Simulation summary

Q: What does HSE06 give for SrCa3Ru2Ga2 [Cm]?
A: The density of states within about 0.4 eV of the Fermi level is 0.551 states/eV per atom.

Task: estimate the HSE06 result for F6 Ga1 K2 Li1 [Fm-3m] (at 2.5 GPa).
Answer: volume 12 Å³ per atom

Q: What does PBEsol give for F6 In1 V1 Zn1 [P312] (NM calculation)?
A: The energy relative to the ferromagnetic start is 930.7 meV per V atom.

Q: What does PET-OMat-S (machine-learned potential) give for Al3 C5 W2 [R-3m]?
A: The elastic constant C44 is 73.55 GPa, the Poisson's ratio (Hill average) is 0.316, the longitudinal speed of sound in a polycrystal is 6.586 km/s, the transverse speed of sound in a polycrystal is 3.413 km/s and the elastic Debye temperature is 525.3 K.